1. Mg3Cd2ZnTe6 (P-4m2): SCAN0 computed minimum direct band gap 3.178 eV
2. ZrTiVS6 (Cm), on the lattice of ZrTiSnS6: PBEsol+DMFT maximum dynamically screened moment of a d shell in the paramagnetic state 1.090 μB, instantaneous d-shell moment (maximum over sites) 1.898 μB, m*/m_band 2.582
3. ordered CdSe0.75S0.25 (Amm2): WC computed electronic band gap 0.64 eV
4. MgS3Zn2 (P63mc): HSE06 cell volume per atom 20.7 Å^3/atom
5. C3SiTaW (P3m1): PBEsol cell volume per atom 12.2 Å^3/atom
6. Au6TaV (Cmmm): LDA net magnetization 0.25 μB per atom
7. Ge2LuO7Sc (C2): r2SCAN+D3(BJ) one-third of the trace of the high-frequency dielectric tensor 3.480, orientationally averaged refractive index in the long-wavelength limit 1.865
8. CuNY3 (Pm-3m): PET-MAD-S 1.6 (machine-learned potential) polycrystalline longitudinal sound velocity 5.336 km/s, polycrystalline transverse sound velocity 3.089 km/s, elastic-constant Debye temperature TD 368.6 K
9. AgNaSiTe4Zn (I-4): HISS computed electronic band gap 2.57 eV
10. paramontroseite vanadium(IV) oxide (Pnma), under biaxial strain of +1% in the (001) plane: PBEsol+DMFT maximum dynamically screened moment of a d shell in the paramagnetic state 0.719 μB, instantaneous d-shell moment (maximum over sites) 1.584 μB, m*/m_band 2.148
11. Ca2O6PtSn (C2/m): LDA heat of formation -2.27 eV atom⁻¹
12. FePdScZr (I4/mmm): r2SCAN density 7.230 g/cc, ⟨dNN⟩ 2.776 Å, cell length a 4.583 Å, lattice parameter c 13.05 Å, average distance from Zr to its 13 nearest neighbors 2.966 Å, average distance from Sc to its 13 nearest neighbors 2.965 Å
13. discandium carbide (I41/amd): PBEsol (remark: doubtful) intrinsic resistivity at 300 K 64.6 micro-ohm cm
14. MgSnBi2 (I-42d): r2SCAN heat of formation -0.06 eV atom⁻¹
15. Cd3Ru2Ti6Zn (I4mm): AM05 (remark: doubtful: it includes the strain energy of another functional's geometry) heat of formation -0.23 eV atom⁻¹
16. Ag4BC (P4/mmm): PBEsol cell volume per atom 14.1 Å^3/atom